{"formula": "Be2InSi2N5", "sg": "Pc", "xc": "DFT (r2SCAN)", "cell volume per atom [Å³/atom]": 9.3}